First-principles data

r²SCAN gives VSrO₂ (C2/m, monoclinic) (remark: doubtful) an average electron effective mass of 0.87 m0.
TASK predicts that PdBa₂H₄ (I4/mmm, tetragonal) has an average electron effective mass of 0.68 m0.
PBEsol predicts that CaBaSeS (P1, triclinic) (remark: doubtful) has an average electron effective mass of 0.40 m0.
MS1 predicts that ordered GaP₀.₂As₀.₈ (I4̄m2, tetragonal) has an average electron effective mass of 0.05 m0.